Computed values

According to r²SCAN, a Ge2O≡Si• center near the interface of HfO2/SiO2 with Si0.75Ge0.25(001) coherently strained to Si (0.4 Å into the Si0.75Ge0.25 from interface 4, the lower (001) face of Si0.75Ge0.25 against SiO2, total charge 0, reaction: Si• + HF → Si-F + H) (remark: one path at one site in one model; the released atom ends up bonded, not free; an end point may not be fully relaxed; the path dips below its start; not checked against measurements) has an energy of the final state relative to the initial state of -1.18 eV. According to HSE, an In dangling bond (backed by two P and one O) near the interface of Al2O3 on In-terminated InP(001) (0.4 Å into the InP from interface 2, the lower cation-terminated (001) face of InP against Al2O3, total charge +1, reaction: In-H + H in a bond of the channel → bare In + H2) (remark: one path at one site in one model; the atom ends bonded to another, not bare; the bonds that change differ from those named; the reactants have a lower arrangement; not checked against measurements) has an energy of the final state relative to the initial state of -0.78 eV. According to r²SCAN, missing O atom near the interface of amorphous HfO2 with amorphous SiO2, atomistic model 2 (5.4 Å into the amorphous HfO2 from interface 1, total charge 0, reaction: among the atoms of the O vacancy + H2, a step that breaks Hf-H, Hf-H, Hf-H and Hf-O and forms Hf-H, Hf-H, Hf-O, Hf-H and Hf-O) (remark: one path at one site in one model; not checked against measurements) has an energy of the final state relative to the initial state of -0.02 eV. At the r²SCAN level, an As atom with a dangling bond and two back bonds to Ga near the boundary between Al2O3 and As-terminated (001) GaAs (0.7 Å into the GaAs from interface 1, the upper As-terminated (001) face of GaAs against Al2O3, total charge +1, reaction: As-H → bare As + H in a nearby bond) (remark: one path at one site in one model; the bonds that change differ from those named; not checked against measurements) shows an energy of the final state relative to the initial state of 0.86 eV. At the RPBE level, a Si dangling bond (backed by two Si and one O) near the interface of Al-doped HfO2/SiO2 on Si(001) (0.4 Å into the Si from interface 4, the lower (001) face of Si against SiO2, total charge 0, reaction: Si• + H2 → Si-H + H) (remark: one path at one site in one model; the released atom ends up bonded, not free; an end point may not be fully relaxed; the path dips below its start; the reactants have a lower arrangement; the same calculation in HSE06 missed its lab check) shows an energy of the final state relative to the initial state of -0.08 eV. At the HISS level, a regular gallium–oxygen bond near the interface of HfO2 on GaN(0001) (0.0 Å into the GaN from interface 1, the Ga face, (0001), of GaN against HfO2, total charge 0, reaction: among the atoms of Ga-O + H2, a step that breaks O-Hf, O-Hf, Hf-O, Hf-O, Hf-H, Hf-O, O-Hf and H-H and forms O-H, O-Hf, Hf-O, O-Hf, Hf-O, Hf-O, Hf-H and Hf-O) (remark: one path at one site in one model; may include a change elsewhere in the stack; not checked against measurements) shows an energy of the final state relative to the initial state of -0.19 eV. According to r2SCAN+rVV10, O vacancy in the vicinity of the a-SiO2/a-Al2O3 interface (6.1 Å into the amorphous SiO2 from interface 1, total charge 0, reaction: among the atoms of Si-Si + HF, a step that breaks F-H and forms Si-H and Si-F) (remark: one path at one site in one model; may include a change elsewhere in the stack; the reactants have a lower arrangement; not checked against measurements) has an energy of the final state relative to the initial state of -4.16 eV. According to RPBE, a threefold-coordinated Ge with a dangling bond, bonded to two Ge and one Si, near the interface of SiO2 on strain-relaxed Si0.25Ge0.75(001) (0.5 Å into the Si0.25Ge0.75 from interface 2, total charge 0, reaction: Ge-H → bare Ge + H in a nearby bond) (remark: one path at one site in one model; the same calculation in HSE06 missed its lab check) has an energy of the final state relative to the initial state of 1.19 eV. At the RPBE level, an ordinary Al–O bond near the interface between the Al2O3 film and the As-terminated In0.5Ga0.5As(001) surface (1.0 Å into the amorphous Al2O3 from interface 1, the upper As-terminated (001) face of In0.5Ga0.5As against Al2O3, total charge 0, reaction: Al-O + HCl → Al-Cl + H-O) (remark: one path at one site in one model; the bonds that change differ from those named; an end point may not be fully relaxed; the path dips below its start; not checked against measurements) shows an energy of the final state relative to the initial state of -0.69 eV.